{"formula": "amorphous TiSi2O6", "case": "reaction Ti-O + NH3 → Ti-NH2 + H-O of one molecule with one Ti-O bond, at one 1.79 Å bond picked as typical, with the attacked Ti bonded to 4 O, and the leaving O to 1 Si and 1 Ti at an angle of 129° to the bond, with the molecule beside it, before it reacts", "xc": "r2SCAN+rVV10", "remark": "a learned potential made the glass; other bonds change too", "q_Bader(attacked Ti) [e]": 2.31, "net atomic charge of the leaving O from Bader analysis [e]": -1.39, "Bader charge of the nitrogen from the molecule [e]": -1.25, "QTAIM charge of the transferred H atom [e]": 0.44}
{"formula": "non-crystalline TiO2", "case": "reaction Ti-O + CH3OH → Ti-OCH3 + H-O of one molecule with one Ti-O bond, at one 1.95 Å bond picked as typical, with the attacked Ti bonded to 6 O, and the leaving O to 3 Ti at angles of 107° and 135° to the bond, before the molecule comes", "xc": "r2SCAN+rVV10", "remark": "a learned potential made the glass", "q_Bader(attacked Ti) [e]": 2.33, "net atomic charge of the leaving O from Bader analysis [e]": -1.19}